Computed values

HLa₆OPb₂ (Fm3̄m, cubic) was studied in DFT-PBEsol, where its mass per unit volume equals 8.22 g/cm^3 and its density of states at the Fermi level equals 1.30 per eV per atom.
Within DFT-r2SCAN, Zn(HCO₂)(OH) (Cc, monoclinic) is found to have a mass per unit volume of 3.01 g/cm^3, a decomposition energy ΔEd (compound minus competing phases) of 126 meV atom⁻¹ and a cohesion energy of 4.30 eV per atom.